Computed values

At the r2SCAN meta-GGA level, AlGeVO5 (Pnma) shows a ρ$_{calc}$ of 4.05 g/cm³, a ΔE vs. competing phases of 46 meV atom⁻¹ and a cohesive energy (E$_{coh}$) of 5.80 eV per atom.
According to r2SCAN meta-GGA, NiZr2Te4 (Pm) (no spin) has a formation enthalpy of -0.9 eV per atom.